GGA-PBE predicts that orthorhombic Al3Pt3BC in No. 38 (on the lattice of Pt3In3BC) has a ⟨d_NN⟩ of 2.285 Å and a d_avg (Al site to first-shell neighbours) of 2.995 Å.
GGA-PBEsol gives trigonal Cu2AsBr in No. 156 (+3% uniaxial strain along [11-20], other dimensions held) a ⟨d_NN⟩ of 2.344 Å, a minimum first-shell distance around Cu of 2.261 Å and a longest Cu–neighbour distance in the first coordination sphere of 2.490 Å.
GGA-PBE gives orthorhombic AlVB4 in No. 47 (on the lattice of TaAlB4) a ⟨d_NN⟩ of 1.972 Å and an average V-site bond length (12 nearest neighbors) of 2.414 Å.
r2SCAN meta-GGA gives hexagonal GaCuLi6 in No. 187 (remark: doubtful) a ⟨d_NN⟩ of 2.700 Å, a lattice parameter a of 5.593 Å, a unit-cell parameter c of 4.584 Å and an average Ga-site bond length (12 nearest neighbors) of 2.781 Å.
GGA-PBE predicts that trigonal Hg2STe in No. 156 (on the lattice of Cd2STe) has a ⟨d_NN⟩ of 2.647 Å and an average Hg-site bond length (4 nearest neighbors) of 2.729 Å.
GGA-PBEsol gives monoclinic Al2Co2Ti3 in No. 12 (+1.5% biaxial strain in the (001) plane, other dimensions held) a ⟨d_NN⟩ of 2.534 Å, a minimum first-shell distance around Al of 2.496 Å and a longest Al–neighbour distance in the first coordination sphere of 3.236 Å.
GGA-PBEsol predicts that rhombohedral Al3In2P3As2 in No. 160 (+2.4% biaxial strain in the (0001) plane, other dimensions held) has a ⟨d_NN⟩ of 2.441 Å, a minimum first-shell distance around As of 2.514 Å and a longest As–neighbour distance in the first coordination sphere of 2.656 Å.
GGA-PBEsol predicts that tetragonal AlYSc2N4 in No. 123 (on the lattice of Sc2InAlN4) has a ⟨d_NN⟩ of 2.094 Å and an average Y-site bond length (6 nearest neighbors) of 2.289 Å.
GGA-PBEsol gives monoclinic Ta2ScYO8 in No. 8 (on the lattice of LaScTa2O8) a ⟨d_NN⟩ of 1.969 Å and an average Y-site bond length (7 nearest neighbors) of 2.401 Å.
rev-vdW-DF2 predicts that trigonal ZrTi2S3Se3 in No. 156 (+4.5% uniaxial strain along [1-100], other dimensions held) has a ⟨d_NN⟩ of 2.537 Å, a minimum first-shell distance around Zr of 2.663 Å and a longest Zr–neighbour distance in the first coordination sphere of 2.687 Å.
GGA-PBE gives a sheet of SnPt2Te6 a ⟨d_NN⟩ of 2.730 Å, a thickness between the outermost atoms of 3.310 Å, a lattice parameter a of 4.054 Å, a lattice parameter b of 20.97 Å and an average Te-site bond length (3 nearest neighbors) of 2.787 Å.
GGA-PBEsol gives TaTi3Si3Ge in Pm (+2.4% shear strain between [100] and [010]) a ⟨d_NN⟩ of 2.574 Å, a minimum first-shell distance around Ta of 2.576 Å and a longest Ta–neighbour distance in the first coordination sphere of 2.945 Å.
GGA-PBEsol gives orthorhombic NbRuO4 in No. 65 (+2.4% biaxial strain in the (100) plane, other dimensions held) a ⟨d_NN⟩ of 2.017 Å, a minimum first-shell distance around Ru of 2.009 Å and a longest Ru–neighbour distance in the first coordination sphere of 2.077 Å.
r2SCAN meta-GGA gives orthorhombic Mo2WSi6 in No. 21 (+3% biaxial strain in the (010) plane, other dimensions held) a ⟨d_NN⟩ of 2.618 Å, a minimum first-shell distance around Si of 2.605 Å and a longest Si–neighbour distance in the first coordination sphere of 2.737 Å.
GGA-PBEsol predicts that tetragonal HfWCN in No. 123 (on the lattice of TiHfCN) has a ⟨d_NN⟩ of 2.183 Å and an average W-site bond length (6 nearest neighbors) of 2.214 Å.
r2SCAN meta-GGA gives monoclinic GaIn5Sb6 in No. 12 (+1.2% shear strain between [010] and [001]) a ⟨d_NN⟩ of 2.962 Å, a minimum first-shell distance around In of 2.993 Å and a longest In–neighbour distance in the first coordination sphere of 3.098 Å.